Calculated properties

| Compound | Space group | System | Theory | Remark | CBM effective mass [mₑ] | measured |
|---|---|---|---|---|---|---|
| ScInCu2O4 | P-3m1 | - | GLLB-SC | - | 0.52 | - |
| Zn4MgO5 | R3m | +3% biaxial (0001) strain at constant perpendicular cell length | GGA-PBE | - | 0.16 | - |
| TiO2 | Pbcn | on the lattice of SnO2 | GGA-PBE | doubtful | 2.15 | unstrained TiO2 (anatase, I41/amd): electron mass = 1 m_e (smallest effective mass, slightly oxygen-deficient) |
| Ga2InPAs2 | Imm2 | -3% biaxial (001) strain at constant perpendicular cell length | rSCAN | - | 0.09 | - |
| Cd4MgSe2Te3 | I-4m2 | +0.75% uniaxial deformation along [110] | LDA | - | 0.06 | - |
| InSc6GaN8 | C2/m | - | LDA | - | 0.25 | - |
| SnGe5N8 | F-43m | -1.6% uniaxial strain along [001] | GLLB-SC | - | 0.16 | - |
| In5P3As2 | R3m | - | r²SCAN | - | 0.04 | - |